Calculated properties

Compound & Symmetry & System & Functional & Calculated minimum direct band gap [eV] & observed \\
\hline
zinc-blende ZnSe & F-43m & - & PBE+D3(BJ) & 1.303 & band gap 2.6 eV (300 K) \\
CdZnSi$_{2}$S$_{6}$ & R3 & - & HSE06@PBE & 2.454 & - \\
GeSi2N4 & P21/m & +1% biaxial strain in the (100) plane, other dimensions held & PBE0@PBE & 5.664 & - \\
LaScAl2O6 & P-3m1 & +1% biaxial strain in the (10-10) plane & PBE0 & 5.976 & - \\